DFT results

* Cl/Si0.5Ge0.5(100)-(2×1) with two Cl per dimer, one on each atom, C atom (in C2H5; bonded to 2 H and C, and to Si of the surface) of reacted AlEt3 (split into C4H10AlCl (with Cl from the slab, with no bond to the surface) and C2H5 (on Si)), adsorbate coverage of 0.82 per nm²: PBEsol ΔSCF on r²SCAN+rVV10 geometries (remark: its lab check passed, but had no case like this; one random arrangement of the alloy; other products may be lower) core-level C 1s binding energy (from the vacuum level of the adsorbate-free surface, calibrated to one measured line) 289.30 eV
* hydroxylated monoclinic HfO2(001) surface (7.6 bridging OH/nm²), C atom (in C4HF6; bonded to H, F and 2 C) of reacted hexafluorobutadiene (turned into C4HF6 (with H from the slab, on Hf and O)), adsorbate coverage of 0.95 per nm²: PBEsol ΔSCF on r²SCAN+rVV10 geometries (remark: its lab check passed, but had no case like this; other products may be lower) core-level C 1s binding energy (from the vacuum level of the adsorbate-free surface, calibrated to one measured line) 292.77 eV
* α-cristobalite SiO2(101) with 2.4 OSiMe3 and 2.4 OH per nm², C atom (in a molecule with no bond to the surface; bonded to 3 H and O; C-O 1.39 Å; one of 3 alike) of intact adsorbed Hf(OMe)4, coverage 0.61 per nm²: PBEsol ΔSCF on r²SCAN+rVV10 geometries (remark: its lab check passed, but had no case like this; one of several forms of this termination) core-level C 1s binding energy (from the vacuum level of the adsorbate-free surface, calibrated to one measured line) 291.45 eV
* uncovered (111) face of rhodium, C atom (in C5H4; bonded to H and 2 C, and to Rh of the surface; one of 4 alike) of the adsorbed product of the step C5H5* → C5H4* + H* (earlier: Cp is adsorbed alone), adsorbate coverage of 1.01 per nm²: RPBE ΔSCF on r²SCAN+rVV10 geometries (remark: its lab check passed, but had no case like this; the product may have lower forms) core-level C 1s binding energy (from the Fermi level, calibrated to one measured line) 283.79 eV
* amorphous Al2O3 with 7.2 OH groups/nm², C atom (bonded to N and 3 C; C-N 1.44 Å, C-C 1.53 to 1.54 Å) of intact adsorbed Mo(NtBu)2(NMe2)2, adsorbate coverage of 0.45 per nm²: HSE06 ΔSCF on r²SCAN+rVV10 geometries (remark: its lab check passed, but had no case like this; one small patch, and a learned potential made the glass; the surface is metastable, as it has a lower form; at best metastable, as a reacted form is lower; a bond of the surface opens) core-level C 1s binding energy (from the vacuum level of the adsorbate-free surface, calibrated to one measured line) 291.88 eV
* Pt(111) slab with a p(2×2) array of O adatoms in threefold fcc positions (¼ monolayer), C atom (in C5H5; bonded to H and 2 C; one of 2 alike) of the adsorbed product of the step RuCp2 → Ru(C5H5)* + C5H5*, adsorbate coverage of 0.94 per nm²: RPBE ΔSCF on r²SCAN+rVV10 geometries (remark: its lab check passed, but had no case like this; the program warned about the relaxation's electronic state; the product may have lower forms) core-level C 1s binding energy (from the Fermi level, calibrated to one measured line) 283.47 eV
* uncovered (0001) face of cobalt, C atom (bonded to H and 2 C, and to Co of the surface; one of 2 alike) of intact adsorbed RuCp2, adsorbate coverage of 1.19 per nm²: PBEsol ΔSCF on r²SCAN+rVV10 geometries (remark: its lab check passed, but had no case like this; partly dissociated, with a bond stretched by over 18%; at best metastable, as a reacted form is lower) core-level C 1s binding energy (from the Fermi level, calibrated to one measured line) 283.98 eV
* bare β-Si3N4(10-10), C atom (in C2H5Zn; bonded to 3 H and C) of reacted ZnEt2 (split into C2H5Zn (on N) and C2H5 (on Si)), coverage 0.76 per nm²: PBEsol ΔSCF on r²SCAN+rVV10 geometries (remark: its lab check passed, but had no case like this; other products may be lower) core-level C 1s binding energy (from the vacuum level of the adsorbate-free surface, calibrated to one measured line) 289.91 eV
* amorphous Ta2O5 with 4.7 OH groups/nm², C atom (in C4H10AlO; bonded to H, O and 2 C) of the adsorbed product of the step O-H* + AlMe2(OiPr) → O-AlMe(OiPr)* + CH4, adsorbate coverage of 0.79 per nm²: r²SCAN ΔSCF on r²SCAN+rVV10 geometries (remark: its lab check passed, but had no case like this; one small patch, and a learned potential made the glass; the surface is metastable, as it has a lower form; the product may have lower forms) core-level C 1s binding energy (from the vacuum level of the adsorbate-free surface, calibrated to one measured line) 290.80 eV
* F-terminated Si(100)-(2×1) (one F per dimer atom), C atom (in C9H17N2Zr; bonded to 3 H and N; one of 4 alike) of reacted ZrCp(NMe2)3 (split into C9H17FN2Zr (with F from the slab, on F) and C2H6N (on Si)), adsorbate coverage of 0.85 per nm²: r²SCAN ΔSCF on r²SCAN+rVV10 geometries (remark: its lab check passed, but had no case like this; other products may be lower) core-level C 1s binding energy (from the vacuum level of the adsorbate-free surface, calibrated to one measured line) 291.20 eV
* hydroxylated β-Ga2O3(010) (5.8 terminal OH/nm², 5.8 bridging OH/nm²), C atom (in C4H10AlO; bonded to 3 H and C; one of 2 alike) of the adsorbed product of the step O-H* + AlMe2(OiPr) → O-AlMe(OiPr)* + CH4, adsorbate coverage of 0.73 per nm²: PBEsol ΔSCF on r²SCAN+rVV10 geometries (remark: its lab check passed, but had no case like this; the product may have lower forms) core-level C 1s binding energy (from the vacuum level of the adsorbate-free surface, calibrated to one measured line) 289.67 eV
* clean C54-TiSi2(001) slab, C atom (bonded to 2 C and 2 Co) of intact adsorbed dicobalt hexacarbonyl tert-butylacetylene, adsorbate coverage of 0.64 per nm²: PBEsol ΔSCF on r²SCAN+rVV10 geometries (remark: its lab check passed, but had no case like this; the thin slab distorts; the surface is metastable, as it has a lower form; partly dissociated, with a bond stretched by over 18%) core-level C 1s binding energy (from the Fermi level, calibrated to one measured line) 283.88 eV
* hydroxylated monoclinic ZrO2(-111) surface (4.5 bridging OH/nm²), C atom (bonded to 3 H and O; one of 3 alike) of intact adsorbed Si(nPr)(OMe)3, adsorbate coverage of 0.75 per nm²: r²SCAN ΔSCF on r²SCAN+rVV10 geometries (remark: its lab check passed, but had no case like this; a bond of the surface opens) core-level C 1s binding energy (from the vacuum level of the adsorbate-free surface, calibrated to one measured line) 291.70 eV
* bare cubic TaN(100), distorted, C atom (bonded to 3 H and N; one of 6 alike) of intact adsorbed SiH(NMe2)3, coverage 0.65 per nm²: RPBE ΔSCF on r²SCAN+rVV10 geometries (remark: its lab check passed, but had no case like this; the thin slab distorts; the surface is metastable, as it has a lower form; the slab is probably too thin, so it may be 0.4 eV off; the hole is probably overscreened in this small cell; a charge-transfer final state, so the main line may lie higher) core-level C 1s binding energy (from the Fermi level, calibrated to one measured line) 286.99 eV
* clean TiN(100), C atom (in C2H6N; bonded to 3 H and N; one of 2 alike) of the adsorbed product of the step W(NtBu)2(NMe2)2 → W(NtBu)2(NMe2)* + NMe2*, adsorbate coverage of 0.86 per nm²: RPBE ΔSCF on r²SCAN+rVV10 geometries (remark: its lab check passed, but had no case like this; the product may have lower forms; the hole is probably overscreened in this small cell) core-level C 1s binding energy (from the Fermi level, calibrated to one measured line) 285.84 eV
* clean anatase TiO2(101), C atom (bonded to 2 H, C and Al; one of 2 alike) of intact adsorbed AlEt3, adsorbate coverage of 0.86 per nm²: PBEsol ΔSCF on r²SCAN+rVV10 geometries (remark: its lab check passed, but had no case like this; at best metastable, as a reacted form is lower) core-level C 1s binding energy (from the vacuum level of the adsorbate-free surface, calibrated to one measured line) 288.25 eV
* SiO2 on (001) silicon, added C atom (bonded to 3 H at 1.09 Å and 1 Si at 1.83 Å; 2.7 Å into the amorphous SiO2 from the interface) at a Si dangling bond (backed by three O) with added CH3 (charge 0; 2.8 Å into the amorphous SiO2 from the interface) in a stack: PBEsol ΔSCF on HSE06 geometries (remark: atoms' shifts narrowly missed their lab check; one small model of the interface) core-level C 1s binding energy (from the valence band maximum of Si, calibrated to one measured line) 283.95 eV
* hydroxylated wurtzite ZnO(0001) (5.6 bridging OH/nm²), C atom (bonded to H, 2 C and Hf) of intact adsorbed HfCp(NMe2)3, adsorbate coverage of 0.92 per nm²: r²SCAN ΔSCF on r²SCAN+rVV10 geometries (remark: its lab check passed, but had no case like this; the slab has an unscreened polarization field; partly dissociated, with a bond stretched by over 18%; the slab's own field lowers the top's lines by roughly 0.2 eV against the substrate's; a bond of the surface opens) core-level C 1s binding energy (from the vacuum level of the adsorbate-free surface, calibrated to one measured line) 286.27 eV
* uncovered (110) face of tungsten, C atom (bonded to 3 H and C) of intact adsorbed butanal, adsorbate coverage of 0.88 per nm²: PBEsol ΔSCF on r²SCAN+rVV10 geometries (remark: its lab check passed, but had no case like this; the hole is probably overscreened in this small cell) core-level C 1s binding energy (from the Fermi level, calibrated to one measured line) 285.02 eV
* AlN(0001) surface with three F atoms per four surface Al atoms, C atom (bonded to 2 C and N) of intact adsorbed aniline, adsorbate coverage of 1.00 per nm²: r²SCAN ΔSCF on r²SCAN+rVV10 geometries (remark: its lab check passed, but had no case like this; the slab has an unscreened polarization field; the slab's own field lowers the top's lines by roughly 0.55 eV against the substrate's; a bond of the surface opens) core-level C 1s binding energy (from the vacuum level of the adsorbate-free surface, calibrated to one measured line) 292.73 eV
* clean 4H-SiC(11-20) surface, C atom (in CH3In; bonded to 3 H and In) of reacted InMe3 (split into CH3In (on C and Si), CH3 (on Si) and CH3 (on C)), adsorbate coverage of 0.93 per nm²: HSE06 ΔSCF on r²SCAN+rVV10 geometries (remark: its lab check passed, but had no case like this; other products may be lower) core-level C 1s binding energy (from the vacuum level of the adsorbate-free surface, calibrated to one measured line) 288.88 eV, core-level C 1s binding-energy shift (relative to the substrate's own line) 0.98 eV
* clean Ge(100)-p(2×2) with buckled dimers, C atom (bonded to 3 H and N; one of 2 alike) of intact adsorbed HNMe2, adsorbate coverage of 0.78 per nm²: r²SCAN ΔSCF on r²SCAN+rVV10 geometries core-level C 1s binding energy (from the vacuum level of the adsorbate-free surface, calibrated to one measured line) 291.13 eV
* H-covered Ru(0001) (θ = 1 ML, fcc sites), C atom (in a molecule with no bond to the surface; bonded to 3 H and Si; one of 3 alike) of intact adsorbed trimethyl(pyrrolidino)silane, adsorbate coverage of 0.99 per nm²: RPBE ΔSCF on r²SCAN+rVV10 geometries (remark: its lab check passed, but had no case like this; the hole is probably overscreened in this small cell) core-level C 1s binding energy (from the Fermi level, calibrated to one measured line) 283.84 eV
* Ir(111) slab with a p(2×2) array of O adatoms in threefold fcc positions (¼ monolayer), C atom (bonded to H and 2 C, and to Ir of the surface) of intact adsorbed (1,3-cyclohexadiene)(methylcyclopentadienyl)iridium, adsorbate coverage of 0.98 per nm²: RPBE ΔSCF on r²SCAN+rVV10 geometries (remark: its lab check passed, but had no case like this; partly dissociated, with a bond stretched by over 18%; a bond of the surface opens) core-level C 1s binding energy (from the Fermi level, calibrated to one measured line) 283.35 eV
* a-Si2N2O terminated by NH2 (1.7 nm⁻²), OH (3.4 nm⁻²) and NH (3.4 nm⁻²), C atom (bonded to H and 2 C) of intact adsorbed hexafluoroacetylacetone (enol), adsorbate coverage of 0.85 per nm²: r²SCAN ΔSCF on r²SCAN+rVV10 geometries (remark: its lab check passed, but had no case like this; one small patch, and a learned potential made the glass; the surface is metastable, as it has a lower form; at best metastable, as a reacted form is lower) core-level C 1s binding energy (from the vacuum level of the adsorbate-free surface, calibrated to one measured line) 289.66 eV
* bare CoSi2(111), ending in a Si-Co-Si trilayer, C atom (in CH3; bonded to 3 H, and to Si and Co of the surface) of reacted InMe3 (split into CH3In (on Co and Si), CH3 (on Co and Si) and CH3 (on Si)), coverage 0.91 per nm²: RPBE ΔSCF on r²SCAN+rVV10 geometries (remark: its lab check passed, but had no case like this; other products may be lower) core-level C 1s binding energy (from the Fermi level, calibrated to one measured line) 283.93 eV
* uncovered (111) face of copper, C atom (bonded to 2 H, N and C; one of 4 alike) of intact adsorbed Zr(NEtMe)4, adsorbate coverage of 0.67 per nm²: r²SCAN ΔSCF on r²SCAN+rVV10 geometries (remark: its lab check passed, but had no case like this) core-level C 1s binding energy (from the Fermi level, calibrated to one measured line) 285.58 eV
* uncovered (111) face of palladium, C atom (in C2H5; bonded to 2 H and C, and to Pd of the surface; one of 2 alike) of reacted GaEt3 (split into C2H5Ga (on Pd) and 2 × C2H5 (on Pd)), adsorbate coverage of 0.95 per nm²: PBEsol ΔSCF on r²SCAN+rVV10 geometries (remark: its lab check passed, but had no case like this; other products may be lower) core-level C 1s binding energy (from the Fermi level, calibrated to one measured line) 283.27 eV
* amorphous InGaZnO4 with 6.9 OH groups/nm², C atom (bonded to 3 H and In; C-In 2.20 Å) of intact adsorbed (3-dimethylaminopropyl)dimethylindium, adsorbate coverage of 0.86 per nm²: PBEsol ΔSCF on r²SCAN+rVV10 geometries (remark: its lab check passed, but had no case like this; one small patch, and a learned potential made the glass; the surface is metastable, as it has a lower form; partly dissociated, with a bond stretched by over 18%; a bond of the surface opens) core-level C 1s binding energy (from the vacuum level of the adsorbate-free surface, calibrated to one measured line) 288.38 eV
* clean GaAs(110), C atom (bonded to 3 H and N; one of 10 alike) of intact adsorbed Ta(NMe2)5, adsorbate coverage of 0.74 per nm²: HSE06 ΔSCF on r²SCAN+rVV10 geometries (remark: its lab check passed, but had no case like this) core-level C 1s binding energy (from the vacuum level of the adsorbate-free surface, calibrated to one measured line) 290.35 eV
* bare r-SnO2(110) (rutile phase), C atom (in C2H3O2; bonded to 2 O and C) of reacted acetic acid (split into C2H3O2 (on Sn) and H (on O)), adsorbate coverage of 0.78 per nm²: r²SCAN ΔSCF on r²SCAN+rVV10 geometries (remark: its lab check passed, but had no case like this; other products may be lower; less sure, as electrons probably drifted into a level that the hole pulls down) core-level C 1s binding energy (from the vacuum level of the adsorbate-free surface, calibrated to one measured line) 295.28 eV
* clean GaN(10-10), C atom (bonded to H, O and 2 C) of intact adsorbed AlMe2(OiPr), adsorbate coverage of 1.01 per nm²: r²SCAN ΔSCF on r²SCAN+rVV10 geometries (remark: its lab check passed, but had no case like this; at best metastable, as a reacted form is lower) core-level C 1s binding energy (from the vacuum level of the adsorbate-free surface, calibrated to one measured line) 291.36 eV